{"compound": "interface of In0.25Ga0.75As0.125Sb0.875 with AlxGa1−xSb (x = 0.25), pseudomorphic on GaSb(001)", "method": "HSE06 + spin-orbit coupling", "electron barrier from the first layer into the second [eV]": 0.414, "hole barrier from the first layer into the second [eV]": 0.105, "calculated first layer's gap [eV]": 0.361, "calculated second layer's gap [eV]": 0.880}
{"compound": "Pt(110) contact on MoO3(100)", "method": "r2SCAN+rVV10 with HSE06 band edges", "remark": "this method failed a lab check: a barrier's change between two metals on one substrate", "electron barrier [eV]": 0.268, "hole barrier [eV]": 2.94}